Computed values

## isolated slab with 6 metal-atom layers built from bulk antipolar Pbca ZrO$_{2}$ in the (001) orientation, orientation given for a 10.1 × 5.3 × 5.1 Å bulk cell, each surface carrying 2 adsorbed HF per 53 Å²
r2SCAN+rVV10 results
remark: not checked against measurements; the bare film is only metastable
ΔE per adsorbed HF with respect to the clean film (negative when adsorption is favored): -2.872 eV